{"compound": "ordered GeS0.5Se0.5", "system": "two-dimensional (2D) nanosheet", "method": "HSE06", "E_vac − E_CBM [eV]": 3.05}
{"compound": "TiTaMo4", "space_group": "Amm2", "system": "+0.8% uniaxial strain along [001]", "method": "PBE", "calculated band-gap energy [eV]": 0.00}